trigonal SnV₂O₆ [P-31m] (no spin) was studied in DFT (r2SCAN), where its density of states within about 0.4 eV of the Fermi level equals 0.697 states/eV per atom and its energy relative to the ferromagnetic start equals 202.9 meV per V atom.

trigonal Ga₃B₅N₅P₃ [P3m1] (on the lattice of Al3B5N5P3) was studied in rev-vdW-DF2, where its density of states within about 0.4 eV of the Fermi level equals 0.280 states/eV per atom.

orthorhombic PbCdLi₂O₄ [Imma] (Imma order with 62% unlike pairs) was studied in PBEsol+D3(BJ), where its density of states within about 0.4 eV of the Fermi level equals 0.391 states/eV per atom.

Sr2Ir2Al7Cd [P2/m] was studied in DFT-PBEsol, where its density of states within about 0.4 eV of the Fermi level equals 0.388 states/eV per atom, its shear modulus (Hill average) equals 42.34 GPa, its Young's modulus (Hill average) equals 106.4 GPa, its Poisson's ratio (Hill average) equals 0.257, its longitudinal speed of sound in a polycrystal equals 4.668 km/s and its transverse speed of sound in a polycrystal equals 2.670 km/s.